Compound, Space group, System, Method, Remark, Result
monoclinic Fe2Co3Ni4, #12, -, MEAM (force field), doubtful: it relaxed to a cell whose proportions differ from the given one's by over 8%, Hill shear modulus 81.09 GPa; polycrystalline Young's modulus (Hill) 214.3 GPa; ν_VRH 0.321; polycrystalline longitudinal elastic wave velocity vl 5.989 km/s; transverse sound velocity vt of the polycrystalline aggregate 3.073 km/s; Debye temperature from elastic constants 457.4 K
orthorhombic ScAgHfS4, #74, -, r2SCAN, -, effective mass of electrons 0.35 m_e
orthorhombic SrMg2Pd, #63, "Sr-site La (La_Sr), 1 in 8", PBEsol, -, energy of substitution -0.18 eV
tetragonal NbW6Mo, #123, "Nb-site Ta (Ta_Nb), 1 in 4", r2SCAN, -, electronic density of states near the Fermi level (within about 0.4 eV) 0.392 states/eV per atom
rhombohedral Co3Al3Si, #166, -, HSE06, -, electronic density of states near the Fermi level (within about 0.4 eV) 0.255 states/eV per atom; spin polarization near EF 22.19 %; maximum local spin moment 0.656 μ_B
Ti2NbVO8, Imm2, "(100) surface, 9.8 Å film", LDA, -, calculated energy gap 0.00 eV
CaLaPd4Ga2, -, "(11-20)-oriented film, about 9 Å thick, with Sr for the outermost Ca", PBEsol, -, work function 3.42 eV
Sc2In3, P4/m, "neutral In vacancy (next to 4 In and 8 Sc), 30-atom cell, Sc-rich", PBEsol, -, ΔEf 1.40 eV